Computed values

Task: estimate the r2SCAN result for triclinic KCdSbBr₃Cl₃ in #1.
Answer: average distance between Br and its 2 nearest neighbours 2.799 Å

Task: estimate the r2SCAN result for tetragonal BaNbAuAs₂ in #119.
Answer: c-axis resistivity scaling figure of merit (ρ0λ) 31.36 10⁻¹⁶ Ω m²